Simulation summary

ZnO (space group F-43m, no. 216) by HSE12 => calculated max. energy gap near EF 2.896 eV, calculated E_gap (HOMO-LUMO) 2.896 eV [observed: band gap 3.27 eV (zinc blende)]
ScSn3 (space group P63/mmc, no. 194) by PET-MAD-S 1.6 (machine-learned potential) => formation enthalpy -0.21 eV/atom
TaMnGe (space group P-62m), W substituting for Ta, 1 in 9 by PBEsol (remark: doubtful) => ΔE_sub 0.55 eV
Zr3CN2 (space group P-6m2, no. 187), V_C× center, relative to the pure elements, supercell of 36 atoms by BEEF-vdW (remark: doubtful: it includes the strain energy of another functional's geometry) => formation enthalpy 0.92 eV
ordered In0.5Al0.5Sb (space group R3m, no. 160), Pb_Al center, 1 in every 7 substituted by r²SCAN => cell parameter a 4.549 angstrom, c lattice constant 22.17 angstrom, ⟨dNN⟩ (dopant site, 4-fold coordination) 2.997 angstrom, relative change in volume per atom 2.629 %
ordered TiS0.5Te1.5 (space group Pm, no. 6), 2D sheet, 2 ML by r²SCAN+D3(BJ) (remark: doubtful) => workfunction 5.03 eV
cadmoselite (CdSe), Cu_Cd center, 1 in every 18 substituted by r²SCAN => M_tot per cell 0.920 Bohr magnetons, maximum spin magnetic moment on a single atom 0.291 Bohr magnetons
Ru3Sn7 (space group Im-3m, no. 229), Fe_Sn center (7-fold site), 1 in every 28 substituted by HSE06 => maximum spin magnetic moment on a single atom 3.512 Bohr magnetons
CaRhBi (space group Pnma, no. 62), (010)-oriented surface, 9.3 Å slab by r²SCAN => mean nearest-neighbour distance 2.737 angstrom, vertical distance between the film's topmost and bottommost nuclei 7.794 angstrom, shortest interatomic distance d_min 2.615 angstrom
TaPd5Al4 (space group P4/mmm, no. 123), (101)-oriented surface, 11.6 Å slab by HSE06 => average DOS within approximately ±0.2 eV of the Fermi level 0.412 states/eV per atom
Ru2PtNiAl4 (space group P4/mmm, no. 123), Co_Ni center, 1 in every 4 substituted by r²SCAN => ΔE_sub 0.43 eV
Y3Co2Sn3 (space group C2/m, no. 12), (010)-oriented surface, 4.3 Å slab by MACE-MPA-0 (machine-learned potential) => surface formation energy 1.25 J m⁻²